First-principles data

CaPb2WO6 (C2/m) by DFT-PBEsol => electron effective mass 0.78 mₑ
CdZn3S3Se (Pmm2) by PBEsol+D3(BJ)-ATM => electron effective mass 0.14 mₑ
Rb3K3Hg3Te2Se (Imm2) by PBEsol+D3(BJ) (remark: doubtful) => electron effective mass 0.40 mₑ
YScV2O8 (I-4m2) by mBJ => electron effective mass 1.50 mₑ
Ga4Al3N7 (R3m) by DFT-PBEsol => electron effective mass 0.23 mₑ
ZnGa2ZrN4 (I-4) by DFT (r2SCAN) => electron effective mass 0.40 mₑ
CsMg2Cd2P3 (R-3m) by DFT-PBEsol (remark: doubtful) => electron effective mass 0.33 mₑ
MgZn3Se3Te (P3m1) by MS1 => electron effective mass 0.14 mₑ
LiGeP (R3m) by DFT-PBEsol (remark: doubtful: the gap is so narrow that the bands may be inverted) => electron effective mass 0.29 mₑ
BaLaNO (R3m) by DFT (LDA) => electron effective mass 0.74 mₑ
Cs2RbIrH6 (Fm-3m) by DFT (r2SCAN) => electron effective mass 0.74 mₑ
I2BrF (C2/m) by rVV10 => electron effective mass 0.49 mₑ